Computed values

compound  space group  system  method  result  observed
ScInN2  R-3m  at 6 GPa  PET-MAD-S 1.6+D3(BJ) (machine-learned potential)  lowest ω_opt(Γ) (< 0 if imaginary) 171.9 cm⁻¹  -
SnSb  No. 191  pressurized to 3 GPa  PET-OMat-S (machine-learned potential)  lowest ω_opt(Γ) (< 0 if imaginary) 34.80 cm⁻¹  -
CoIrAgCu  P3m1  -  MACE-MPA-0 (machine-learned potential)  lowest ω_opt(Γ) (< 0 if imaginary) 47.37 cm⁻¹  -
cubic SrTiO3  No. 221  biaxially strained by -1.6% in the (001) plane  DFT (LDA)  lowest ω_opt(Γ) (< 0 if imaginary) -119.7 cm⁻¹; mean high-frequency relative permittivity 6.356  unstrained SrTiO3 (Pm-3m): electronic permittivity = 6.1 (from refractive index squared)